Relaxed structures from a DFT study of interstitial O in amorphous Ga-Zn oxide (Ga:Zn = 1:1)

They can include metastable forms and reference structures, such as a clean host or a free molecule. Learned potentials proposed many of the starting structures, and made any amorphous part.

A periodic cell (Ga36O91Zn36, charge -2), relaxed in HSE06:
163
Lattice="12.5286 0 0 0 12.5286 0 0 0 12.5286" pbc="T T T"
O 8.813 10.181 0.071
O 2.336 2.458 0.246
Zn 9.082 4.468 0.162
Ga 11.918 6.202 0.193
O 4.369 0.478 0.485
O 7.366 1.066 0.515
Ga 11.763 2.9 0.511
O 3.357 5.345 0.525
O 1.617 8.561 0.482
O 9.879 2.683 0.592
Ga 2.976 7.293 0.596
O 11.009 8.037 0.62
O 4.447 8.486 0.813
O 0.041 4.496 0.911
O 12.203 10.431 1.056
O 5.477 3.815 1.176
Ga 6.904 6.483 1.432
O 7.922 7.961 1.627
Ga 0.177 8.631 1.628
Ga 7.886 9.813 1.604
Zn 9.017 1.344 1.778
Zn 6.236 2.233 1.805
O 8.341 5.322 1.768
O 12.326 1.794 1.883
O 0.039 6.743 1.881
Zn 9.777 7.407 1.929
Zn 12.014 12.202 1.883
O 6.155 10.367 2.096
O 10.04 12.351 2.137
Zn 1.72 2.284 2.247
Ga 4.131 4.824 2.215
Ga 4.425 9.68 2.18
Ga 1.171 5.395 2.445
O 3.248 11.012 2.422
Zn 4.144 0.177 2.468
O 2.691 6.665 2.493
O 5.526 6.27 2.605
O 2.431 4.047 2.72
O 5.972 0.707 3.001
O 7.919 2.542 3.021
O 8.618 10.178 3.245
Ga 8.538 4.29 3.331
O 3.056 1.434 3.389
O 0.762 9.008 3.43
Zn 11.27 2.603 3.458
O 0.491 12.118 3.54
O 10.317 4.218 3.588
O 5.006 3.842 3.695
Zn 1.808 10.772 3.72
Zn 6.575 11.266 3.742
O 10.335 7.501 3.77
O 4.146 8.784 3.824
Ga 9.665 11.714 3.829
Ga 5.463 7.508 3.952
Zn 2.231 7.781 3.991
O 0.48 5.323 4.205
Ga 7.03 1.473 4.392
O 10.594 0.928 4.549
Ga 3.905 2.568 4.512
Zn 11.137 5.816 4.543
Zn 8.823 8.59 4.46
Zn 11.666 8.886 4.512
O 0.366 2.429 4.572
O 6.897 8.32 4.643
O 8.006 12.367 4.629
O 7.644 5.184 4.672
Ga 12.444 0.664 4.848
O 10.639 10.513 4.879
Ga 5.856 4.842 4.965
Ga 1.172 3.955 5.203
O 4.805 6.347 5.227
O 5.331 1.706 5.436
O 5.605 11.215 5.442
O 2.91 3.598 5.619
Zn 4.257 9.834 5.583
O 2.497 10.595 5.552
O 7.836 2.339 5.88
O 2.283 7.582 5.95
Zn 9.574 1.558 6.152
O 11.969 7.908 6.211
Zn 4.616 0.075 6.329
O 10.488 5.397 6.399
Zn 8.604 5.832 6.35
O 9.011 7.863 6.386
Zn 7.451 11.701 6.49
O 0.018 12.45 6.539
O 5.676 4.074 6.585
Zn 6.917 8.166 6.57
Zn 10.831 11.196 6.64
Ga 3.84 6.983 6.69
O 2.847 0.477 6.866
Ga 1.656 11.468 6.939
Ga 6.364 2.387 7.018
O 0.809 4.312 6.989
O 4.793 8.536 7.019
Ga 1.013 8.239 7.14
O 10.883 2.521 7.183
O 9.307 12.357 7.161
Ga 11.518 4.23 7.36
O 7.012 6.365 7.442
Ga 10.551 7.956 7.372
Zn 2.819 4.085 7.516
O 7.191 9.936 7.482
O 0.591 10.013 7.513
O 6.331 0.545 7.613
Zn 11.98 1.208 7.969
O 3.893 5.686 7.967
O 10.369 9.812 8.007
Ga 5.729 5.115 8.136
O 3.767 2.601 8.417
Ga 2.516 1.223 8.55
Zn 5.474 9.365 8.619
Ga 8.639 9.881 8.611
O 6.398 3.236 8.776
O 1.358 7.62 8.8
O 4.854 11.185 8.941
O 1.81 11.877 8.855
O 0.908 1.996 9.007
O 10.918 7.296 9.034
Zn 9.464 0.295 9.067
Zn 12.148 10.644 9.089
O 11.681 4.442 9.212
O 8.98 5.283 9.269
Zn 7.778 6.787 9.328
Ga 6.396 12.197 9.26
O 11.404 12.441 9.378
Zn 8.21 3.588 9.591
O 8.058 11.407 9.613
Ga 4.977 2.368 9.799
O 6.059 5.785 9.831
O 8.322 8.56 9.831
O 9.025 1.89 9.923
Ga 3.285 11.484 9.858
Ga 10.62 5.749 9.999
Ga 0.436 3.468 10.064
Zn 1.949 6.354 10.128
Zn 12.418 8.104 10.084
O 3.41 0.843 10.309
O 1.968 4.377 10.43
O 5.643 8.64 10.387
O 6.072 0.997 10.506
Zn 0.029 0.601 10.758
O 12.113 9.847 10.841
Ga 5.149 6.957 10.889
O 4.604 3.584 11.112
O 0.183 6.499 11.107
Zn 7.587 9.82 11.144
O 3.379 7.103 11.203
O 2.991 10.433 11.241
O 12.152 2.425 11.329
O 7.643 3.739 11.586
Zn 8.464 1.881 11.683
O 6.101 10.952 11.701
O 10.367 5.559 11.834
Zn 4.625 9.651 11.765
Ga 2.941 3.963 11.943
Ga 6.002 4.367 12.027
Ga 2.784 0.818 12.11
Zn 1.2 10.345 12.1
O 1.211 12.408 12.061
Ga 5.986 0.132 12.225
O 6.173 6.206 12.312
Zn 10.719 9.82 12.354
